First-principles data

Task: estimate the LDA on r2SCAN+rVV10 geometries result for a free-standing (101) film of 6 cation layers cut from polar orthorhombic (Pca21) ZrO2 (polar axis c, with 1 × (OH⁻ added on the positive face and H⁺ added on the negative face) per 37 Å² cell) (remark: not checked against measurements).
Answer: surface energy (mean of both faces, relative to the crystal and free H2O at 0 K) 1.31 J/m², energy relative to the bulk monoclinic (P21/c) phase and free H2O at 0 K 544.7 meV per cation, energy of the crystal that it was cut from relative to the bulk monoclinic (P21/c) phase 40.1 meV per cation and energy change from the bare film (per pair of charges put on the faces, taking up H2O, negative if favorable) -2.836 eV